dried amorphous SiO2, with strained, exposed Si and 1.4 free OH per nm², reaction O-H* + Hf(MeCp)2Me(OMe) → O-Hf(MeCp)2Me* + MeOH (Hf(MeCp)2Me(OMe) = methoxo(methyl)bis(methylcyclopentadienyl)hafnium), 1.45 nm² cell | ωB97M-V//r2SCAN+rVV10 (remark: not checked against measurements; one patch of a glass that a learned potential made; the gaseous product is hardly bound there; the slab has a lower form) | ΔE, separated reactants → adsorbed products: -1.14 eV
clean tungsten (110) surface, reaction Hf(MeCp)2Me(OMe) → Hf(MeCp)2(OMe)* + Me* (Hf(MeCp)2Me(OMe) = methoxo(methyl)bis(methylcyclopentadienyl)hafnium) at a full inhibitor layer of aniline (bound by aniline → C6H6N* + ½ H2; 2.7 per nm²), less one molecule per cell,, cell footprint 1.48 nm² | r2SCAN+rVV10 (remark: not checked against measurements; a product has no bond to the surface, and might desorb) | ΔE, separated reactants → adsorbed products: -0.85 eV
bare TiN(100) surface, reaction [C4H11Si]* + Ru(tmm)(CO)3 → [C4H11Si]Ru(tmm)(CO)2* + CO (Ru(tmm)(CO)3 = tricarbonyl(trimethylenemethane)ruthenium) at a full inhibitor layer of butylsilane (bound by SiH3(nBu) → SiC4H11* + ½ H2; 5.6 per nm²), less one molecule per cell,, 1.78 nm² periodic slab, gas held at 10 Pa | transition-state theory on rev-vdW-DF2//r2SCAN+rVV10 (remark: not checked against measurements; from a constrained structure, not a true saddle; with estimated vibrations) | log10[k(250 °C)/s⁻¹] for the adsorbed precursor state reacting: -33.8
amorphous HfO<sub>2</sub> with 6.7 OH per 100 Å² of surface, reaction HfCl4 → HfCl3* + Cl* at a full inhibitor layer of dichlorodimethylsilane (bound by SiMe2Cl2 + H* → SiC2H6Cl* + HCl; 3.3 per nm²), less one molecule per cell,, 1.19 nm² periodic slab, gas held at 10 Pa | transition-state theory on optB88-vdW//r2SCAN+rVV10 (remark: not checked against measurements; an unconfirmed saddle; one patch of a glass that a learned potential made; the product can fall back, so it assumes a further step that takes 1 s; with estimated vibrations) | lg(r<sub>net</sub> / s⁻¹) per site, competing pathways excluded, T = 150 °C: -4.8 | lg(r<sub>net</sub> / s⁻¹) per site, competing pathways excluded, T = 250 °C: -6.3 | lg(r<sub>net</sub> / s⁻¹) per site, competing pathways excluded, T = 350 °C: -7.4
ruthenium (0001) surface with an ordered (2×2) oxygen adlayer in hcp hollows at 1/4 monolayer coverage, HfCl4 adsorbed on a full inhibitor layer of aniline (bound by aniline → C6H6N* + ½ H2; 4.0 per nm²), less one molecule per cell,, cell footprint 1.76 nm² | r2SCAN+rVV10 (remark: not checked against measurements) | molecular ΔE<sub>ads</sub> (negative for binding): -2.20 eV
bare Cu(111), RuO4 adsorbed on a full inhibitor layer of 1-octanethiol (bound by OctSH → C8H17S* + ½ H2; 6.1 per nm²), less one molecule per cell,, 1.48 nm² cell | rev-vdW-DF2//r2SCAN+rVV10 (remark: not checked against measurements) | molecular ΔE<sub>ads</sub> (negative for binding): -2.41 eV